First-principles data

According to SevenNet-0 (machine-learned potential), a (10-10) slab of hexagonal AlCu11 [P-62m, no. 189] (7.6 Å film) has an E_surf of 1.5 J m-2.

According to HSE06 hybrid DFT, a (0001) slab of C40 TiSi2 (4.4 Å film) (remark: doubtful: it includes the strain energy of another functional's geometry) has an E_surf of 2.0 J m-2.

At the DFT-LDA level, a (11-20) slab of rhombohedral In4CdAs4Se [R3m, no. 160] (4.3 Å film) (remark: doubtful: it includes the strain energy of another functional's geometry) shows an E_surf of 0.5 J m-2.

According to r2SCAN meta-GGA, a neutral P vacancy in PBr5 [Pbcm] (48-atom cell, Br-rich) (remark: doubtful: it includes the strain energy of another functional's geometry) has a formation enthalpy of -0.2 eV.

At the r²SCAN+D3(BJ)-ATM level, tetragonal AlCd2AgS4 [I-42m, no. 121] (remark: doubtful) shows a direction-averaged hole mass mh (harmonic mean) of 1.313 m0.

At the r2SCAN meta-GGA level, substitutional vanadium on the Cr site in monoclinic Cr2K2O7 [C2/c, no. 15] (1 in 8) shows a calculated energy gap between occupied and unoccupied states of 1.002 eV.

At the DFT (PBEsol) level, a (11-20) slab of rhombohedral CaKBr3 [R-3, no. 148] (7.6 Å film) shows an E_surf of 0.2 J m-2.

At the r2SCAN meta-GGA level, orthorhombic Ru3TiP2 [Pmc2_1, no. 26] shows a length of lattice vector a of 3.750 angstrom, a cell length b of 6.813 angstrom and a lattice parameter c of 6.288 angstrom.

At the HSEsol level, a (11-20) slab of hexagonal Ni4LaCaGe2 [P-6m2, no. 187] (8.1 Å film) (remark: doubtful: it includes the strain energy of another functional's geometry) shows an E_surf of 1.5 J m-2.

According to DFT (PBEsol), monoclinic ZnMg3Ca [P2_1/m, no. 11] (remark: without LO-TO splitting) has a highest Γ-point phonon frequency of 263 cm^-1.

At the r²SCAN+D3(BJ) level, a 2D slab of rhombohedral CaI2 [R-3m, no. 166] (1 layer) shows a VBM depth below vacuum of 7.0 eV.

At the r²SCAN+SOC level, substitutional Ge on the Al site (5-fold site) in tetragonal Al6CoLa [P4/mmm, no. 123] (1 in 24) shows an average DOS within approximately ±0.4 eV of the Fermi level of 0.358 states/eV per atom.

According to BEEF-vdW, A15 AuTi3 has an average DOS within approximately ±0.4 eV of the Fermi level of 1.192 states/eV per atom.

At the mBEEF level, a neutral Sn-on-Pb antisite (site 1 of 2) in orthorhombic SnCdPb2S4 [Pmm2, no. 25] (32-atom cell, from the pure elements) (remark: doubtful: it includes the strain energy of another functional's geometry) shows a formation enthalpy of 0.4 eV.

According to r2SCAN meta-GGA, a (0001) slab of trigonal Zn6IrCa2 [P-3m1, no. 164] (6.0 Å film) (remark: doubtful) has an average DOS within approximately ±0.2 eV of the Fermi level of 0.538 states/eV per atom.

According to r2SCAN meta-GGA, neutral Li at an interstitial site in trigonal RhRb2F6 [P-3m1, no. 164] (27-atom cell) has a largest atomic shift in the host crystal of 0.111 angstrom.